First-principles data

r²SCAN+D3(BJ) run on BaCdOS (space group No. 186), (11-20) surface, 6.3 Å thick film (remark: doubtful: it includes the strain energy of another functional's geometry) finished: surface energy per unit area = 0.7 J/m2
HSE06+D3(BJ) run on Nb2PtS10Sn2 (space group No. 8), 2D sheet, 2-layer stack finished: computed band gap = 0.4 eV
r²SCAN+SOC run on D019 Ti3In (space group P63/mmc), Pb substituting for In, 1 in 6 finished: N(E) within ~0.4 eV of EF = 1.079 states/eV per atom
PET-MAD-S 1.6 (machine-learned potential) run on In8N4P2SbAs (space group P1) finished: bulk modulus = 79 GPa
vdW-DF2 run on Nb4SbSe8 (space group No. 216) (remark: doubtful: it includes the strain energy of another functional's geometry) finished: heat of formation = -0.6 eV atom⁻¹
PBEsol+SOC run on Al4Cu2Fe (space group No. 166), (0001) surface, 19.7 Å thick film finished: WF = 4.3 eV
r2SCAN meta-GGA run on Zr2Pd9Zn (space group P4/mmm), Li substituting for Pd (site 4 of 4), 1 in 36 finished: N(E) within ~0.4 eV of EF = 0.394 states/eV per atom
optB88-vdW run on Al3CuNi (space group No. 156) (remark: doubtful: it includes the strain energy of another functional's geometry) finished: heat of formation = -0.4 eV atom⁻¹
rMS-RPBEl run on AuMgPdZn (space group No. 216), (110) surface, 11.1 Å thick film (remark: doubtful: it includes the strain energy of another functional's geometry) finished: surface energy per unit area = 1.0 J/m2
HSE06 hybrid DFT run on Sb2TaTi5 (space group No. 115), neutral vacancy on the Ti sublattice (V_Ti) (site 2 of 2), 32-atom supercell finished: N(E) within ~0.4 eV of EF = 0.933 states/eV per atom
HSE06 hybrid DFT run on Ge2NiRuSr (space group No. 22) finished: atomic volume = 18 A^3/atom
GGA-PBEsol run on FePd3 (space group No. 139), (100) surface, 5.8 Å thick film finished: surface energy per unit area = 2.0 J/m2
r²SCAN+SOC run on AlLaZn (space group No. 12), neutral vacancy on the Al sublattice (V_Al), 24-atom supercell finished: N(E) within ~0.4 eV of EF = 0.578 states/eV per atom
HSEsol+SOC run on Ag5InSr, (100) slab, roughly 7 Å in thickness, outermost Ag sites occupied by Li finished: N(E) within ~0.2 eV of EF = 0.387 states/eV per atom
HSE06 hybrid DFT run on GaRu4Y5 (space group No. 123), neutral vacancy on the Y sublattice (V_Y) (14-fold site), 40-atom supercell (remark: doubtful: a label or description may not fit the structure that was computed) finished: N(E) within ~0.4 eV of EF = 0.488 states/eV per atom
GGA-PBEsol run on Al3AuPt2Zr3 (space group No. 189), (10-10) surface, 5.9 Å thick film finished: N(E) within ~0.2 eV of EF = 0.713 states/eV per atom